Calculated properties

| compound | space group | case | method | frequency at 50% cumulative lattice thermal conductivity for 100 nm grains [cm-1] | frequency at 90% cumulative lattice thermal conductivity for 100 nm grains [cm-1] |
|---|---|---|---|---|---|
| PdGeS3 | C2/m, monoclinic | at 600 K | r²SCAN+rVV10 | 79 | 154 |
| YScGe2O7 | C2 | at 300 K | r2SCAN meta-GGA | 91 | 349 |
| MgBa3Si2 | Ibam, orthorhombic | at 600 K | r2SCAN meta-GGA | 37 | 84 |
| ordered CrSe1.5S0.5 | P3m1, trigonal | at 300 K | r²SCAN+rVV10 | 82 | 131 |
| I-copper tungsten sulfide | - | at 600 K | r²SCAN+rVV10 | 54 | 110 |
| SrP | P-62m, hexagonal | at 300 K | r²SCAN+rVV10 | 75 | 149 |
| Mn3O2F4 | P42/mnm | at 300 K | r²SCAN+U | 98 | 217 |
| Ho2Be2SiO7 | P-421m | at 600 K | r2SCAN meta-GGA | 73 | 446 |
| BaRu2O6 | P-31m | at 300 K | r2SCAN meta-GGA | 83 | 283 |
| thorium(IV) nitride | R-3m, rhombohedral | at 300 K | r2SCAN meta-GGA | 69 | 321 |
| 21R-silicon carbide | - | at 600 K | r2SCAN meta-GGA | 295 | 479 |
| Ca3Sb2 | P-3m1 | at 300 K | r²SCAN+rVV10 | 46 | 103 |